monoclinic HfO2 (P21/c), N on O's site next to interstitial Li, charge -1, spin 1/2, on the O site with 4 Hf at a mean 2.20 Å, about C1 symmetry, nucleus: Hf with 7 O at 2.11 to 2.26 Å and 1 Li at 2.80 Å, with the most spin; r2SCAN on HSE06 geometries (remark: hardly checked against measurements for such a metal; this charge is never the stable one; the orbital term is left out, and may be large; the isotropic part lacks core polarization); A_iso(¹⁷⁷Hf): -26.7 MHz; axial part (A∥ − A_iso)/2 of the ¹⁷⁷Hf hyperfine tensor: 5.51 MHz
ordered Hf₀.₅Zr₀.₅O₂ (Pc), La atom occupying a Zr lattice site, polar orthorhombic phase, Hf and Zr in alternate (001) planes, charge +1, spin 1, about C1 symmetry, nucleus: Hf with 7 O at 2.02 to 2.27 Å, 8.31 Å from the atom with the most spin; r2SCAN on HSE06 geometries (remark: a lower, rearranged state exists; the defect's images may have set the spin's place; the isotropic part lacks core polarization); A_iso(¹⁷⁷Hf): 6.42 MHz; axial part (A∥ − A_iso)/2 of the ¹⁷⁷Hf hyperfine tensor: 2.50 MHz